Simulation summary

Q: What does DFT (r2SCAN) give for the v_Sr× defect (site 2 of 3) in Sn2Sr6O (space group P21/c) (supercell of 36 atoms)?
A: The largest local spin magnetic moment μ_spin is 0.024 Bohr magnetons.

Task: estimate the hybrid DFT (HSE06) result for RhSrF6 (11-20) (space group R-3m) (thickness t = 3.6 Å).
Answer: largest local spin magnetic moment μ_spin 0.687 Bohr magnetons

Task: estimate the hybrid DFT (HSE06) result for the (11-20) surface of NaGdSe2 (space group R-3m) (8.3 Å film).
Answer: largest local spin magnetic moment μ_spin 7.041 Bohr magnetons

Task: estimate the hybrid DFT (HSE06) result for M-fergusonite terbium orthoniobate (010) (thickness t = 5.5 Å).
Answer: largest local spin magnetic moment μ_spin 5.886 Bohr magnetons

Task: estimate the hybrid DFT (HSE06) result for the W_Na× defect (site 2 of 3) in WLiNa3O5 (space group P-1) (supercell of 40 atoms) (remark: doubtful: differences from other cells or methods may come from unequal k-meshes, smearings or other settings).
Answer: largest local spin magnetic moment μ_spin 1.192 Bohr magnetons

Task: estimate the HSEsol result for CoCaF4 (001) (space group I41/a) (thickness t = 5.5 Å).
Answer: largest local spin magnetic moment μ_spin 2.650 Bohr magnetons

Q: What does B3LYP give for Cr3K2CsTe6 (space group C2/m)?
A: The largest local spin magnetic moment μ_spin is 3.310 Bohr magnetons.

Task: estimate the hybrid DFT (HSE06) result for Sr2Ca2FePtO8 (space group Amm2).
Answer: largest local spin magnetic moment μ_spin 3.566 Bohr magnetons

Task: estimate the DFT (r2SCAN) result for the (11-20) surface of Cs2NaMnH6 (space group P-3m1) (6.2 Å film).
Answer: largest local spin magnetic moment μ_spin 1.710 Bohr magnetons

Q: What does DFT (PBEsol) give for the Mo_Ti defect in tetragonal dizinc titanate (1/4 substitution) (remark: doubtful: two programs disagree under PBEsol)?
A: The largest local spin magnetic moment μ_spin is 1.374 Bohr magnetons.

Task: estimate the HISS result for a (101) film of SmVO4 (about 9 Å thick).
Answer: largest local spin magnetic moment μ_spin 4.885 Bohr magnetons

Q: What does DFT (r2SCAN) give for iron diindium tetraselenide (space group I-42m)?
A: The largest local spin magnetic moment μ_spin is 3.436 Bohr magnetons, the density of electronic states g(E) within roughly 0.2 eV on either side of the Fermi level is 0.084 states/eV per atom and the spin polarisation near the Fermi level is -100 %.

Task: estimate the LDA+U result for RbMnO2 (space group P-1) (remark: not the ground state).
Answer: largest local spin magnetic moment μ_spin 3.778 Bohr magnetons

Q: What does r2SCAN+rVV10 give for CoRb2S2 (space group Ibam) (remark: not the ground state)?
A: The largest local spin magnetic moment μ_spin is 2.432 Bohr magnetons.

Q: What does DD-r2SCANH give for the v_Cr× defect in CrInBaF6 (space group P3m1) (supercell of 54 atoms)?
A: The largest local spin magnetic moment μ_spin is 2.888 Bohr magnetons.

Q: What does TASK give for a 2D form of SnMnSe4 (space group P2/m) (2 monolayers)?
A: The largest local spin magnetic moment μ_spin is 3.738 Bohr magnetons.